{"compound": "zinc-blende ZnS", "space_group": "F-43m", "system": "interstitial Co", "method": "r²SCAN", "distance from the Co atom to its nearest neighbour, S (charge +2) [Å]": 2.30, "distance from the Co atom to its nearest neighbour, S (charge 0) [Å]": 2.19}